Within r²SCAN, CaCu₃Pt₂ (space group P6/mmm) is found to have a calculated density of 10.71 g/cm3, an energy above the lowest-energy combination of other phases of 75 meV atom⁻¹, a cohesive energy per atom of 4.63 eV atom⁻¹ and a DOS(EF) of 0.34 per eV per atom.